Crystal	Symmetry	Theory	Result
CdZnPd2PtNiSc2	I212121	r²SCAN	mean distance from Ni to its 12 nearest neighbours 2.823 Å
Au5Ni3Co2Fe2	Cm	PBEsol	mean distance from Ni to its 12 nearest neighbours 2.678 Å; mean distance from Au to its 12 nearest neighbours 2.685 Å
In2Au3Ni4	C2/m	r²SCAN	mean distance from Ni to its 12 nearest neighbours 2.768 Å
Ni3CoV2	C2	r²SCAN	mean distance from Ni to its 12 nearest neighbours 2.504 Å; mean distance from Co to its 12 nearest neighbours 2.502 Å
Ni2CuPtFe	Pm	PBEsol	mean distance from Ni to its 12 nearest neighbours 2.543 Å; mean distance from Cu to its 12 nearest neighbours 2.558 Å
PdNi4Co5Fe2	C2/m	PBEsol	mean distance from Ni to its 12 nearest neighbours 2.477 Å; mean distance from Pd to its 12 nearest neighbours 2.551 Å
Pd4NiCo5Fe2	Cm	PBEsol	mean distance from Ni to its 12 nearest neighbours 2.556 Å; mean distance from Pd to its 12 nearest neighbours 2.596 Å
FeCo4Ni2Pd	Pm	r²SCAN	mean distance from Ni to its 12 nearest neighbours 2.532 Å